Computed values

When a Ga2AsBi(110) slab [I-42d, tetragonal] (thickness t = 10.6 Å) is calculated with PBEsol, the ionization energy is 4.44 eV.
When a neutral Cd vacancy (site 2 of 3) in MgCd5Te6 [P-4m2] (24-atom cell) is calculated with HSE06 (remark: doubtful: the moment doesn't fit the electron count, so bands are partly filled on this k-mesh), the theoretical widest gap near the Fermi level is 1.317 eV, the theoretical gap between filled and empty levels is 0.000 eV, the net spin moment of the cell is 1.248 μB and the largest spin moment on one atom is 0.246 μB.
When a BiZrY(100) slab [P4/nmm, tetragonal] (thickness t = 10.8 Å) is calculated with PBEsol, the work function is 3.64 eV.
We ran HISS on Sn4AlAg3Ca2 [C222, orthorhombic] and found that its density of states within about 0.4 eV of the Fermi level is 0.168 states/eV per atom.
When ZrSnSe2S2 [P-4] is calculated with r²SCAN, the lattice constant a is 5.940 Å and the lattice constant c is 10.65 Å.
When Ru substituting for Sc in Sc4C3 [I-43d] (1 in 16) is calculated with TPSS, the theoretical widest gap near the Fermi level is 0.325 eV and the theoretical gap between filled and empty levels is 0.000 eV.
We ran PBEsol on FeCo6Pd [P3m1] (remark: without LO-TO splitting) and found that its top optical phonon is 300 cm-1.
When AlY3Se2 [Immm, orthorhombic] is calculated with PBEsol, the density of states within about 0.2 eV of the Fermi level is 0.248 states/eV per atom, the shear modulus (Hill average) is 42.09 GPa, the Young's modulus (Hill average) is 105.8 GPa, the Poisson's ratio (Hill average) is 0.256, the longitudinal speed of sound in a polycrystal is 4.971 km/s and the transverse speed of sound in a polycrystal is 2.846 km/s.
We ran r²SCAN on neutral Sn_Se (next to 5 Pb and 1 Sn) in SnPb3Se4 [P-1, triclinic] (pure-element reservoirs, 32-atom supercell) (remark: doubtful) and found that its defect formation energy is 2.50 eV.
We ran HISS on a (100) slab of IrFe3 (~8 Å slab cut parallel to {0001} of the hexagonal parent structure, with Mn occupying the outermost Fe sites) and found that its theoretical band gap is 0.00 eV.
When a (110) slab of CdLu (around 13 angstroms thick, outermost cadmium swapped out for mercury) is calculated with WC, the density of states within about 0.2 eV of the Fermi level is 0.771 states/eV per atom.
When a (10-10) slab of GaPdMg (thickness t ≈ 8 Å (ordered-cell indices), Al substitution at the outermost Ga sites) is calculated with PBEsol, the work function is 4.30 eV.